Computed values

rhombohedral BaTiO3, O-site H (HO)
functional: r²SCAN
remark: this charge state isn't settled
distance from the H atom to its nearest neighbour, Ti (charge 0): 2.07 Å
displacement of the H atom from the lattice site (charge 0): 0.01 Å